Simulation summary

With HSE, we obtain for monoclinic Cl6PdPu (space group C2/m) a calculated least direct gap of 1.99 eV.
Calculations on monoclinic AgBaCl4Cs (space group P21/m) with HSE yield a calculated least direct gap of 4.78 eV and a calculated band gap with spin-orbit coupling of 4.70 eV.
Calculations on Ag2CuBrCl2 (space group Cmc21) with HSE yield a calculated least direct gap of 2.36 eV and a calculated band gap with spin-orbit coupling of 2.29 eV.
With HSE, we obtain for monoclinic Co2NbSn2Ta (space group Pm) a calculated least direct gap of 1.53 eV, a calculated band gap with spin-orbit coupling of 1.43 eV and a calculated least direct gap with spin-orbit coupling of 1.50 eV.
Calculations on monoclinic CdFNbO3 (space group P21/m) with r²SCAN yield a calculated least direct gap of 4.25 eV.
Calculations on trigonal CeK3O6Sb2 (space group P-3m1) with HSE yield a calculated least direct gap of 2.30 eV.
Calculations on Mg2Mn3O8 (space group P63mc) with HSE yield a calculated least direct gap of 3.30 eV.
Calculations on tetragonal BaCu2O4Sr (space group P4/mmm) with HSE yield a calculated least direct gap of 2.26 eV.
Calculations on Ba5Ga6O14 (space group Cmc21) with HSE yield a calculated least direct gap of 4.64 eV and a calculated band gap with spin-orbit coupling of 4.56 eV.
Calculations on trigonal Cd2F9Rb3Zn (space group P-3m1) with HSE yield a calculated least direct gap of 5.91 eV and a calculated band gap with spin-orbit coupling of 5.51 eV.
Calculations on monoclinic C17H16N2O5 (space group Cc) with HSE yield a calculated least direct gap of 2.49 eV and a calculated band gap with spin-orbit coupling of 2.49 eV.
Calculations on orthorhombic Ba2BiInSe5 (space group Cmc21) with GW (G0W0 from r2SCAN) yield a calculated least direct gap of 2.37 eV, a quasiparticle weight at valence top of 0.77, a quasiparticle weight at conduction bottom of 0.79, a calculated band gap with spin-orbit coupling of 1.98 eV and a calculated least direct gap with spin-orbit coupling of 2.23 eV. Measurements on it find a band gap of 1.4 eV.
Calculations on monoclinic C8H5ClO3 (space group P21/c) with HSE yield a calculated least direct gap of 3.25 eV and a calculated band gap with spin-orbit coupling of 3.25 eV.
Calculations on NaZnSiO3(OH) (space group P212121) with HSE yield a calculated least direct gap of 5.38 eV and a calculated band gap with spin-orbit coupling of 5.38 eV.
With HSE, we obtain for rhombohedral Br8HgMn4 (space group R-3m) a calculated least direct gap of 3.29 eV and a calculated band gap with spin-orbit coupling of 3.16 eV.
Calculations on tetragonal Cs2Li2SeTe (space group P4mm) with HSE yield a calculated least direct gap of 3.11 eV, a calculated band gap with spin-orbit coupling of 2.86 eV and a calculated least direct gap with spin-orbit coupling of 2.87 eV.
With HSE, we obtain for tetragonal F6KNiRb2 (space group I4/mmm) a calculated least direct gap of 3.09 eV.
Calculations on C18H13BrN2O2 (space group Pc) with HSE yield a calculated least direct gap of 2.76 eV and a calculated band gap with spin-orbit coupling of 2.66 eV.
With HSE, we obtain for orthorhombic AuI3K4 (space group Cmmm) a calculated least direct gap of 3.69 eV, a calculated band gap with spin-orbit coupling of 3.63 eV and a calculated least direct gap with spin-orbit coupling of 3.63 eV.
Calculations on orthorhombic Ag2Bi2S3Se (space group Imm2) with HSE yield a calculated least direct gap of 0.65 eV and a calculated band gap with spin-orbit coupling of 0.00 eV.
With r2SCAN+rVV10, we obtain for monoclinic C10H8I2N2Pd (space group C2/c) a calculated least direct gap of 1.79 eV and a calculated band gap with spin-orbit coupling of 1.69 eV.
With HSE, we obtain for triclinic F2Mn2O (space group P1) a calculated least direct gap of 2.78 eV.
With r2SCAN+rVV10, we obtain for orthorhombic FrLaTe3Zn (space group Cmcm) a calculated least direct gap of 1.89 eV, a calculated band gap with spin-orbit coupling of 1.69 eV and a calculated least direct gap with spin-orbit coupling of 1.69 eV.
With HSE, we obtain for trigonal Cu3FrS2 (space group P-3m1) a calculated least direct gap of 2.86 eV, a calculated band gap with spin-orbit coupling of 2.63 eV and a calculated least direct gap with spin-orbit coupling of 2.84 eV.
Calculations on SnTa2O6 (space group C2/c) with GW (G0W0 from r2SCAN) yield a calculated least direct gap of 3.79 eV, a quasiparticle weight at valence top of 0.79, a quasiparticle weight at conduction bottom of 0.80, a calculated band gap with spin-orbit coupling of 3.71 eV and a calculated least direct gap with spin-orbit coupling of 3.73 eV.
With HSE, we obtain for LiSeH·H2O (space group C2/m) a calculated least direct gap of 4.59 eV and a calculated band gap with spin-orbit coupling of 4.56 eV.
Calculations on rhombohedral F6OsRb (space group R-3) with HSE yield a calculated least direct gap of 3.83 eV.
Calculations on monoclinic CuIrMnO6 (space group C2/c) with HSE yield a calculated least direct gap of 1.50 eV.
With r2SCAN+rVV10, we obtain for RbNa2TlBr6 (space group R3) a calculated least direct gap of 2.05 eV and a calculated band gap with spin-orbit coupling of 1.89 eV.
With HSE, we obtain for monoclinic CdIO4Re (space group C2/m) a calculated least direct gap of 3.00 eV, a calculated band gap with spin-orbit coupling of 2.88 eV and a calculated least direct gap with spin-orbit coupling of 2.90 eV.
Calculations on tetragonal As5Ca8Cl (space group I-4) with HSE yield a calculated least direct gap of 2.03 eV and a calculated band gap with spin-orbit coupling of 1.96 eV.
With HSE, we obtain for monoclinic BrCl2Cr (space group C2/m) a calculated least direct gap of 3.47 eV.